According to DFT (PBE), ordered Ga₀.₂Al₀.₈P₀.₆As₀.₄ (Imm2, orthorhombic) ((001) in-plane biaxial strain of +3%, no out-of-plane cell relaxation) has a mean distance to the nearest neighbour of 2.449 Å, a shortest distance from P to its first shell of neighbours of 2.432 Å and a longest distance from P to its first shell of neighbours of 2.455 Å. According to DFT (PBEsol), sodium antimonide (Pmm2, orthorhombic) (cell parameters taken from Ag₃Sb) has a mean distance to the nearest neighbour of 2.911 Å and a mean distance from the Na site to its 12 nearest neighbours of 2.993 Å. According to DFT (PBEsol), ordered Ti₀.₇₅Hf₀.₂₅Si (Pmmm, orthorhombic) (cell parameters taken from Ti₃VSi₄) has a mean distance to the nearest neighbour of 2.550 Å and a mean distance from the Hf site to its 12 nearest neighbours of 2.728 Å. According to DFT (PBEsol), Al₃P₂As (P3m1, trigonal) ((101̄0) in-plane biaxial strain of +2.25%, no out-of-plane cell relaxation) has a mean distance to the nearest neighbour of 2.416 Å, a shortest distance from P to its first shell of neighbours of 2.408 Å and a longest distance from P to its first shell of neighbours of 2.427 Å. At the DFT (PBEsol) level, Ti3Mo3Al4 (Amm2) (+2.25% shear strain between [001] and [100]) shows a mean distance to the nearest neighbour of 2.533 Å, a shortest distance from Ti to its first shell of neighbours of 2.544 Å and a longest distance from Ti to its first shell of neighbours of 3.345 Å. At the DFT (PBEsol) level, ordered Ta₀.₅Nb₀.₅ (Pm3̄m, cubic) (cell parameters taken from TaW) shows a mean distance to the nearest neighbour of 2.779 Å and a mean distance from the Nb site to its 8 nearest neighbours of 2.779 Å. At the DFT (PBE) level, Ge3Si3N8 (Imm2) (+2% biaxial strain in the (001) plane, other dimensions held) shows a mean distance to the nearest neighbour of 1.893 Å, a shortest distance from Ge to its first shell of neighbours of 1.896 Å and a longest distance from Ge to its first shell of neighbours of 2.030 Å. According to DFT (PBEsol), C54 titanium disilicide ((001) in-plane biaxial strain of +3.6%, no out-of-plane cell relaxation) has a mean distance to the nearest neighbour of 2.551 Å, a shortest distance from Ti to its first shell of neighbours of 2.561 Å and a longest distance from Ti to its first shell of neighbours of 2.844 Å. At the DFT (r2SCAN) level, NaBe₂Ge₂ (P4/nmm, tetragonal) (cell parameters taken from CaBe₂Ge₂) shows a mean distance to the nearest neighbour of 2.472 Å and a mean distance from the Na site to its 16 nearest neighbours of 3.114 Å. According to DFT (PBE), Sr₂MgReO₆ (Fm3̄m, cubic) (shear strain of +2.25% between the [001] and [110] directions) has a mean distance to the nearest neighbour of 2.109 Å, a shortest distance from Re to its first shell of neighbours of 1.923 Å and a longest distance from Re to its first shell of neighbours of 1.924 Å. According to DFT (PBEsol), a sheet of CoBr2 (+1.6% uniaxial strain along a shortest lattice vector) has a mean distance to the nearest neighbour of 2.525 Å, a height between the outermost atoms of 2.848 Å, a shortest distance from Co to its first shell of neighbours of 2.525 Å, a longest distance from Co to its first shell of neighbours of 2.541 Å and a transverse strain in the plane of -0.909 %. At the DFT (PBEsol) level, Al₃PSb₂ (P3m1, trigonal) (cell parameters taken from Al₃AsSb₂) shows a mean distance to the nearest neighbour of 2.550 Å and a mean distance from the P site to its 4 nearest neighbours of 2.499 Å.